| Formula | System | Functional | Remark | Result |
|---|---|---|---|---|
| SrHfO3 (perovskite, 8 f.u. cell, 1 Al in place of Hf, 1 F in place of O) | lowest arrangement found, stress-free, space group P1, pseudocubic axes a ≤ b ≤ c | PBEsol on r²SCAN+rVV10 geometries | not checked against measurements | average Born effective charge of F along the a axis -1.30 e; average F Born charge Z* parallel to b -1.28 e; mean cc component of the Born effective charge tensor of F -2.19 e |
| rutile TiO2 supercell (8 formula units) with 2 In substituting for Ti and 2 F for O | lowest arrangement found, stress-free, space group Amm2, the ideal rutile cell's axes a ≤ b | PBEsol on r²SCAN+rVV10 geometries | not checked against measurements | average Born effective charge of F along the a axis -1.50 e; average F Born charge Z* parallel to b -1.50 e; mean cc component of the Born effective charge tensor of F -1.98 e; average Born effective charge of O along the a axis -2.81 e; average O Born charge Z* parallel to b -2.81 e; mean cc component of the Born effective charge tensor of O -2.98 e |
| SrHfO3 (perovskite, 8 f.u. cell, 1 Y in place of Hf, 1 F in place of O) | lowest arrangement found, stress-free, space group P1, pseudocubic axes a ≤ b ≤ c | PBEsol on r²SCAN+rVV10 geometries | not checked against measurements | average Born effective charge of F along the a axis -2.30 e; average F Born charge Z* parallel to b -1.30 e; mean cc component of the Born effective charge tensor of F -1.21 e |